Calculated properties

Formula	Symmetry	Method	Result
AuGaCr4S8	F-43m	r²SCAN	average second-order on-site IFC of Au atoms 64 N/m; average second-order on-site IFC of Ga atoms 149 N/m; average second-order on-site IFC of Cr atoms 191 N/m; average second-order on-site IFC of S atoms 160 N/m
rhombohedral BaB2S4	R-3c, No. 167	r2SCAN+rVV10	average second-order on-site IFC of Ba atoms 60 N/m; average second-order on-site IFC of B atoms 322 N/m; average second-order on-site IFC of S atoms 203 N/m
monoclinic BaCuMgF7	P2_1/c, No. 14	r²SCAN	average second-order on-site IFC of Ba atoms 93 N/m; average second-order on-site IFC of Cu atoms 406 N/m; average second-order on-site IFC of Mg atoms 193 N/m; average second-order on-site IFC of F atoms 119 N/m
tetragonal MgCdTe2	P-4m2, No. 115	r2SCAN+rVV10	average second-order on-site IFC of Mg atoms 80 N/m; average second-order on-site IFC of Cd atoms 76 N/m; average second-order on-site IFC of Te atoms 100 N/m
trigonal EuIr2P2	P3_221, No. 154	r²SCAN	average second-order on-site IFC of Eu atoms 90 N/m; average second-order on-site IFC of Ir atoms 254 N/m; average second-order on-site IFC of P atoms 254 N/m
KPrSiSe4	P21	r2SCAN+rVV10	average second-order on-site IFC of K atoms 23 N/m; average second-order on-site IFC of Pr atoms 111 N/m; average second-order on-site IFC of Si atoms 259 N/m; average second-order on-site IFC of Se atoms 116 N/m
As2Se3	P-1	r2SCAN+rVV10	average second-order on-site IFC of As atoms 155 N/m; average second-order on-site IFC of Se atoms 115 N/m
monoclinic Be2Ge2AsP3	C2, No. 5	r²SCAN	average second-order on-site IFC of Be atoms 143 N/m; average second-order on-site IFC of Ge atoms 225 N/m; average second-order on-site IFC of As atoms 199 N/m; average second-order on-site IFC of P atoms 207 N/m
Ba4Ir3NbO12	R-3m	r²SCAN	average second-order on-site IFC of Ba atoms 87 N/m; average second-order on-site IFC of Ir atoms 619 N/m; average second-order on-site IFC of Nb atoms 415 N/m; average second-order on-site IFC of O atoms 195 N/m
cubic GaV4S8	F-43m, No. 216	r²SCAN	average second-order on-site IFC of Ga atoms 181 N/m; average second-order on-site IFC of V atoms 201 N/m; average second-order on-site IFC of S atoms 158 N/m
cubic K2NaCo(NO2)6	Fm-3, No. 202	r2SCAN+U	average second-order on-site IFC of K atoms 28 N/m; average second-order on-site IFC of Na atoms 21 N/m; average second-order on-site IFC of Co atoms 489 N/m; average second-order on-site IFC of N atoms 778 N/m; average second-order on-site IFC of O atoms 384 N/m
orthorhombic CaZn2	Imma, No. 74	r²SCAN	average second-order on-site IFC of Ca atoms 62 N/m; average second-order on-site IFC of Zn atoms 60 N/m
Ni3Sn-type Ti3In	-	r²SCAN	average second-order on-site IFC of Ti atoms 115 N/m; average second-order on-site IFC of In atoms 148 N/m
rhombohedral SrBi2Al2O7	R32, No. 155	r²SCAN	average second-order on-site IFC of Sr atoms 94 N/m; average second-order on-site IFC of Bi atoms 325 N/m; average second-order on-site IFC of Al atoms 453 N/m; average second-order on-site IFC of O atoms 231 N/m
1T-HfS2	-	r2SCAN+rVV10	average second-order on-site IFC of Hf atoms 190 N/m; average second-order on-site IFC of S atoms 140 N/m
triclinic Cu3AuS2	P1, No. 1	r²SCAN	average second-order on-site IFC of Cu atoms 83 N/m; average second-order on-site IFC of Au atoms 110 N/m; average second-order on-site IFC of S atoms 174 N/m